DFT results

With PET-OMat-S (machine-learned potential), we obtain for Ti3CN (space group R-3) a frequency of the lowest Γ-point optical mode (negative values denote imaginary frequencies) of 204.7 cm⁻¹.
Calculations on TaNb5AsP5 (space group Cm) with r2SCAN (remark: doubtful: it includes the strain energy of another functional's geometry) yield a formation energy of -1.00 eV/atom.
With PBE, we obtain for Sm2NiC4 (space group Ibam) an a-axis lattice constant of 7.472 Å, a b-axis length of 10.04 Å and a c-axis length of 5.190 Å.
With PBEsol, we obtain for Cs2NaCuO2 (space group C2/m) (remark: doubtful) a harmonic average of the effective mass of holes over crystal directions of 4.526 m_0.
Calculations on ScCrSi3 (space group Cmmm) with PBE yield an a-axis lattice constant of 3.751 Å, a b-axis length of 22.56 Å and a c-axis length of 3.798 Å.
With SevenNet-l3i5 (machine-learned potential), we obtain for Sr2HfRuO6 (space group I4/m) (-2.4% uniaxial strain along [110]) a mean atomic volume of 13.0 Å³/atom.
Calculations on YLuO3 (space group P-3m1) (+0.5% biaxial strain in the (0001) plane) with PBEsol yield a strain energy per atom of 0.546 meV/atom and an average of the two in-plane principal stresses (tension taken as positive) of 1.526 GPa.
With PBE, we obtain for TaW3N4 (space group Amm2) (+2% biaxial strain in the (001) plane) a maximum first-shell bond length around nitrogen of 2.270 Å and an ε⊥ (normal to the (001) plane) of -1.298 %.
With LDA, we obtain for Hg2SSe (space group P3m1) a K0 of 60 GPa.
With PBE, we obtain for Ni3BP (space group Cmcm) an a-axis lattice constant of 2.643 Å, a b-axis length of 10.72 Å and a c-axis length of 7.317 Å.
With GFN1-xTB (tight binding), we obtain for SiGe (space group Pm) (remark: doubtful: the gap is so narrow that the bands may be crossed or inverted) a computed band gap of 0.08 eV. Measurements on Si0.5Ge0.5 (alloy, amorphous) find an optical gap of 1.45 eV (film, hydrogenated a-Si,Ge:H, about 50 at.% Ge, glow discharge, Tauc plot).
With PET-OMAD-S (machine-learned potential), we obtain for Al2B2N3P (space group Amm2) (remark: without LO-TO splitting) a top zone-centre optical mode of 935 cm⁻¹.
Calculations on MnFe2Co (space group Pmmm) with MEAM (force field) (remark: without LO-TO splitting) yield a top zone-centre optical mode of 257 cm⁻¹.
Calculations on HfTa2C3 (space group Immm) (+2.25% biaxial strain in the (001) plane) with PBEsol yield a DOS within ~0.2 eV of EF of 0.270 states/eV per atom, a strain energy per atom of 22.93 meV/atom and an average of the two in-plane principal stresses (tension taken as positive) of 13.85 GPa.
Calculations on TiV3O8 (space group Cmmm) with PBE yield a crystallographic density Dx of 4.489 g/cc, a mean nearest-neighbour distance of 1.921 Å, an a-axis lattice constant of 6.487 Å, a b-axis length of 6.520 Å, a c-axis length of 5.750 Å and a mean Ti-site bond distance (CN = 6) of 1.975 Å.
With PBE, we obtain for Nb2Si3C5 (space group R3m) a mean atomic volume of 12.0 Å³/atom.
Calculations on VWGe2Si2 (space group Amm2) with LDA yield a DOS within ~0.2 eV of EF of 0.350 states/eV per atom.
With GW (G₀W₀@PBEsol), we obtain for cubic zinc sulfide (-1% uniaxial strain along [111]) a computed band gap of 3.30 eV. As measured, unstrained ZnS (zinc blende, F-43m) has a band gap of 3.68 eV (direct, bulk).
With PBEsol, we obtain for PbSiC2 (space group Pmm2) (on the lattice of GeSiC2) a mean nearest-neighbour distance of 1.773 Å and a mean Pb-site bond distance (CN = 2) of 2.237 Å.
Calculations on HfCoPdSi2 (space group Cmme) with PET-OMat-S (machine-learned potential) yield a frequency of the lowest Γ-point optical mode (negative values denote imaginary frequencies) of 81.02 cm⁻¹.
Calculations on Sn3N4 (space group I-43d) with PBE (remark: without LO-TO splitting) yield a top zone-centre optical mode of 649 cm⁻¹.
With vdW-DF2, we obtain for Ga2CS (space group R3m) a formation energy of -0.14 eV/atom.
With r2SCAN+D3(BJ), we obtain for t-selenium (-2.25% uniaxial strain along [11-20]) an effective mass of electrons of 0.21 m_0.
Calculations on CdZnSe2 (space group P3m1) with PET-OMAD-S+D3(BJ) (machine-learned potential) yield an elastic modulus C44 of 16.35 GPa, a VRH Poisson's ratio of 0.359, a longitudinal sound speed in the polycrystalline material of 3.854 km/s, a polycrystalline transverse sound velocity of 1.808 km/s and a Debye temperature derived from elastic moduli of 209.0 K.